formula  space group  case  method  remark  result
WMo2Si6  C222  -  r2SCAN meta-GGA  -  cell length a 4.586 angstrom; unit-cell edge length b 7.940 angstrom; c-axis lattice parameter 6.589 angstrom; mass per unit volume 7.533 g/cm^3; mean nearest-neighbor separation 2.556 angstrom; minimum distance from Si to its nearest neighbors 2.547 angstrom
Zn2SSe  P3m1  -1.5% uniaxial strain along [11-20]  Stillinger-Weber (force field)  without LO-TO splitting  highest-frequency Γ mode without LO–TO splitting 448 cm-1